Computed values

| compound | system | functional | remark | total energy relative to the wurtzite-structure film [meV per formula unit] |
|---|---|---|---|---|
| AlN with 8.33% cation-site La doping in the layered-hexagonal (h-BN-type) phase, layers held planar | wz (0001) in-plane lattice, ε∥ = +1%, 1 SQS, Al₄₄La₄N₄₈ | LDA | not checked against measurements | 354.0 |
| Al₀.₇₅Sc₀.₂₅N with 8.33% cation-site B doping in the layered-hexagonal (h-BN-type) phase, layers held planar | wz (0001) in-plane lattice, ε∥ = +1%, 1 SQS, Al₃₂Sc₁₂B₄N₄₈ | r2SCAN | not checked against measurements | 182.2 |
| layered hexagonal (held flat) AlN with Mg on 16.7% of the cation sites and Ta on 8.33% of the cation sites | clamped to the wurtzite phase's (0001) plane at -3% biaxial strain, one quasi-random Al36Mg8Ta4N48 cell | r²SCAN+rVV10 | not checked against measurements | 564.6 |
| GaN with 33.3% cation-site In doping in the layered-hexagonal (h-BN-type) phase, layers held planar | wz (0001) in-plane lattice, ε∥ = -2%, 1 SQS, Ga₃₂In₁₆N₄₈ | PBEsol | not checked against measurements | 578.0 |
| layered hexagonal polymorph of GaN with its layers kept planar | epitaxially strained to the (0001) plane of the wurtzite phase at +3% biaxial strain | LDA | not checked against measurements | 438.9 |
| GaN with 16.7% cation-site Sc doping in the layered-hexagonal (h-BN-type) phase, layers held planar | wz (0001) in-plane lattice, ε∥ = 0%, 1 SQS, Ga₄₀Sc₈N₄₈ | r2SCAN | not checked against measurements | 445.9 |
| layered hexagonal (held flat) GaN with B on 16.7% of the cation sites | clamped to the wurtzite phase's (0001) plane at -2% biaxial strain, one quasi-random Ga40B8N48 cell | HSE06 on r²SCAN+rVV10 geometries | not checked against measurements | 427.7 |
| AlN with 25% cation-site Sc doping in the layered-hexagonal (h-BN-type) phase, layers held planar | wz (0001) in-plane lattice, ε∥ = +1%, 1 SQS, Al₃₆Sc₁₂N₄₈ | r2SCAN | not checked against measurements | 225.4 |